Ba₂MnZrO₆ in Fm3̄m, cubic
functional: r2SCAN+U
highest phonon frequency ω_max: 742 1/cm
average phonon wavenumber: 315 1/cm
Debye temperature θD from the average phonon frequency: 604 K
maximum phonon gap: 125 1/cm
zero-point energy: 58.6 meV atom⁻¹
constant-volume specific heat (Cv, 298 K): 0.390 kJ/(kg K)